First-principles data

When the (0001) surface of alpha-Al2O3 (space group R-3c) (8.7 Å film) is calculated with MACE-MPA-0 (machine-learned potential), the surface energy is 1.56 J/m². As measured, Al2O3 (R-3c) has a mean surface energy of 1 J/m² (from equilibrium with liquid nickel, sessile drop).